Compound & Symmetry & Case & Theory & Remark & Result \\
\hline
intermetallic NiPtCuGa & Pmmm & - & PBEsol with spin–orbit coupling & - & ρ (I ∥ a) at 300 K 10 μΩ-cm; b-axis resistivity at 300 K 18 μΩ-cm; electrical resistivity along the c axis at 300 K 13 μΩ-cm \\
LiCuO (lithium copper oxide) & I4/mmm & - & r2SCAN with spin–orbit coupling & The undoped crystal's own electrons and holes change the coefficient by 10 μV/K or more up to 10¹⁸ per cm³ at 900 K, and the second set's often at heavier doping and lower temperature too. Those values hang on the gap, and on giving electrons and holes the same relaxation time. r2SCAN usually makes a gap too narrow. HSE06 gives these bands a gap of 2.29 eV & undoped electrical conductivity over relaxation time at 900 K 0.0012 ×10¹⁸ per Ω m s \\
LaOs$_2$Si$_2$ (lanthanum osmium silicide) & I4/mmm & - & r2SCAN & - & T$_c$ using a Morel–Anderson pseudopotential μ* of 0.10 0.00 K; T$_c$ using a Morel–Anderson pseudopotential μ* of 0.16 0.00 K \\
Ba$_3$Fe$_2$TeO$_9$ & P6$_3$mc & - & r2SCAN+U & - & frequency of the highest phonon mode 742 1/cm; average phonon frequency 306 1/cm; equivalent Debye temperature for the first phonon frequency moment 587 K; maximum phonon gap width Δω$_{max}$ 37 1/cm; zero-point energy 56.9 meV/atom; c$_v$ at 298 K 0.381 J/(g K) \\
AgAu$_2$O$_4$ (silver gold oxide) & I4$_1$/a & at 300 K & r2SCAN & - & lattice heat conductivity 15 W m-1 K-1; κ$_L$ (isotopically pure) 15 W m-1 K-1; κ$_L$ at 100 nm grain size 8.3 W m-1 K-1; lattice component of thermal diffusivity 6.1 mm²/s; C$_V$ per unit volume 2.52 MJ/(m³ K); heat-capacity-weighted anharmonic linewidth-to-frequency ratio in percent 0.82 \\
BaSr$_4$O$_5$ (barium strontium oxide) & C2/m & - & r2SCAN & - & RMS atomic displacement (Ba, a axis, 298 K) 0.085 Å; rms displacement u$_{rms}$ of Ba along [010] at T = 298 K 0.085 Å; u$_{rms}$ of Ba along c at 298 K 0.084 Å; RMS atomic displacement (Sr, a axis, 298 K) 0.080 Å; rms displacement u$_{rms}$ of Sr along [010] at T = 298 K 0.080 Å; u$_{rms}$ of Sr along c at 298 K 0.081 Å \\
NiRhAsO6 & P-31c & at 300 K & r2SCAN+U & - & κ$_L$ ∥ a (within one 100 nm grain) 10 W m-1 K-1; phonon thermal conductivity in the b direction inside one 100 nm grain 10 W m-1 K-1; grain-interior phonon thermal conductivity parallel to c at 100 nm grain size 5.4 W m-1 K-1 \\
MgIn$_2$Se$_2$S$_2$ & R$\bar{3}$m & - & r2SCAN+rVV10 and r2SCAN & - & average longitudinal optical (LO) phonon energy 26 meV \\